DFT results

We ran r2SCAN ΔSCF on zirconium at the gallium position (Zr_Ga) in Ga1 In1 O4 Zn1 (P2/m) (Ga and Zn ordered in rows, charge +1, atom: O with 1 Ga at 1.90 Å, 1 Zr at 2.00 Å and 2 Zn at 2.00 to 2.44 Å, 2.0 Å from the defect) (remark: such values missed their lab check) and found that its O 1s core-level shift relative to the same site in the perfect crystal is 0.47 eV, its O 1s BE shift referenced to the mean over O sites in the pristine host is 0.74 eV, its O 1s initial-state CLS vs. the equivalent site in defect-free bulk is 0.52 eV and its core-hole screening component of the oxygen 1s XPS chemical shift vs. the same crystallographic site in the defect-free crystal is -0.05 eV.